Simulation summary

MgCdZn4S6 (No. 156), neutral antisite Mg on the Zn sublattice (MgZn) (site 3 of 4), 36-atom supercell, elemental reference states | MACE-MPA-0 (machine-learned potential) | formation energy: -1.21 eV